AgSnBi2Te4 [No. 10] by GGA-PBEsol -> density of states within about 0.2 eV of the Fermi level 0.582 states/eV per atom
ZrV2 [P6/mmm] by AM05 -> density of states within about 0.2 eV of the Fermi level 1.662 states/eV per atom
1T-TaS2 by HSE06+D3(BJ) -> density of states within about 0.2 eV of the Fermi level 0.389 states/eV per atom, mean Fermi velocity 6.733 10⁵ m/s
FePt4Ni2Pd [No. 6] by MGGAC -> density of states within about 0.2 eV of the Fermi level 0.638 states/eV per atom, spin polarisation near the Fermi level -39.79 %, largest spin moment on one atom 3.386 μB
TiAu4 [No. 87], -2% (001) biaxial strain by GGA-PBEsol (remark: doubtful: the average over energy may be far from the value at the Fermi level itself, and can even change the other way) -> density of states within about 0.2 eV of the Fermi level 0.639 states/eV per atom
Cr5Fe3 [Cmmm] by rVV10 -> density of states within about 0.2 eV of the Fermi level 1.061 states/eV per atom, spin polarisation near the Fermi level 32.88 %, largest spin moment on one atom 1.874 μB
IrNi5 [No. 189], under an applied pressure of 16 GPa by rVV10+SOC -> density of states within about 0.2 eV of the Fermi level 1.627 states/eV per atom, largest spin moment on one atom 0.597 μB, largest orbital moment on one atom, in size 0.058 μB
BaNiGa2 [No. 63], shear strain of +3.38% between the [001] and [010] directions by LDA -> density of states within about 0.2 eV of the Fermi level 0.597 states/eV per atom
Ba2IrO4 [No. 139], +2% (001) biaxial strain, out-of-plane dimension fixed by MN15-L -> density of states within about 0.2 eV of the Fermi level 0.547 states/eV per atom
InAl2NSb2 [Cm] by LAK -> density of states within about 0.2 eV of the Fermi level 0.219 states/eV per atom
MAX-phase Ti2GaC, uniaxially strained by -1.2% along [0001] by MS2 -> density of states within about 0.2 eV of the Fermi level 0.332 states/eV per atom
Nb2Pd4InGa [No. 47], shear strain of +6.75% between the [001] and [100] directions by LDA -> density of states within about 0.2 eV of the Fermi level 0.661 states/eV per atom
2H-NbSe2 [No. 194], uniaxial [11-20] strain of +2%, laterally clamped by rVV10 -> density of states within about 0.2 eV of the Fermi level 1.034 states/eV per atom, energy relative to the unstrained cell 3.565 meV/atom, uniaxial stress, positive in tension 2.436 GPa
Y4Ni2ZnGa [No. 166] by r²SCAN -> density of states within about 0.2 eV of the Fermi level 0.623 states/eV per atom, shear modulus (Hill average) 34.49 GPa, Young's modulus (Hill average) 90.20 GPa, elastic constant C11 124.9 GPa, elastic constant C12 55.70 GPa, elastic constant C13 54.29 GPa
NbMoRuCo [No. 216] by PBEsol+SOC -> density of states within about 0.2 eV of the Fermi level 1.573 states/eV per atom, largest spin moment on one atom 0.483 μB, largest orbital moment on one atom, in size 0.042 μB
Nb3Ru2Mo4 [No. 164] by GGA-PBEsol (remark: doubtful) -> density of states within about 0.2 eV of the Fermi level 0.987 states/eV per atom, elastic constant C11 375.1 GPa
V3Te4 [No. 12], shear strain of +4.5% between the [100] and [010] directions by GGA-PBEsol -> density of states within about 0.2 eV of the Fermi level 0.733 states/eV per atom, spin polarisation near the Fermi level 9.14 %, largest spin moment on one atom 1.681 μB, energy relative to the unstrained cell 7.161 meV/atom, shear stress 2.436 GPa
PdNb2S6 [No. 12] by r2SCAN+D3(BJ) -> density of states within about 0.2 eV of the Fermi level 0.139 states/eV per atom
AgPtCuAl5 [P4mm], -0.75% uniaxial strain along [001] by r²SCAN -> density of states within about 0.2 eV of the Fermi level 0.276 states/eV per atom, energy relative to the unstrained cell 0.323 meV/atom, uniaxial stress, positive in tension -1.077 GPa
C15 ZrZn2 by LDA -> density of states within about 0.2 eV of the Fermi level 1.263 states/eV per atom
V3Cr3Sb2 [R32], at 10 GPa by rSCAN -> density of states within about 0.2 eV of the Fermi level 0.727 states/eV per atom
TiFe3Al2 [No. 123] by AM05 -> density of states within about 0.2 eV of the Fermi level 0.999 states/eV per atom, spin polarisation near the Fermi level -53.89 %, largest spin moment on one atom 0.929 μB
V5In4 [I4/mmm] by r²SCAN -> density of states within about 0.2 eV of the Fermi level 0.555 states/eV per atom
LaFeSi [P4/nmm], -3% biaxial strain in the (100) plane by r²SCAN -> density of states within about 0.2 eV of the Fermi level 0.878 states/eV per atom, energy relative to the unstrained cell 14.40 meV/atom, mean in-plane stress, positive in tension -4.092 GPa